Formula & Method & Valence offset (film less substrate) [eV] & Conduction offset (film less substrate) [eV] \\
\hline
PbS (100)/VFeSb (100) heterojunction & r²SCAN+rVV10 with HSE06 band edges & 0.170 & -0.832 \\